First-principles data

r²SCAN predicts that Ba2ScPt4Sn3 (space group P-4m2, #115) has a volume of 24.2 Å³ per atom.
r²SCAN+U gives Bi25FeO40 (space group P23) a volume of 16.3 Å³ per atom.
r²SCAN predicts that RbLaCu2As2 (space group P-3m1) has a volume of 24.2 Å³ per atom.
r²SCAN gives ScPtSi (space group Pnma, #62) a volume of 16.6 Å³ per atom.
r²SCAN+rVV10 gives Cs2ThBr4Cl2 (space group C2/m, #12) a volume of 36.6 Å³ per atom.
r²SCAN predicts that RhGaSn (space group F-43m) has a volume of 18.9 Å³ per atom.
r²SCAN gives TaMoB3 (space group Cmcm, #63) a volume of 9.6 Å³ per atom.
r²SCAN gives SrFePtO6 (space group P312, #149) a volume of 13.2 Å³ per atom.